[r2SCAN+U] TlNiF5 (C2/c): largest atomic moment = 1.72 μB, magnetisation = 0.00 T, lead of parallel spins over the best other order = -20 meV per magnetic atom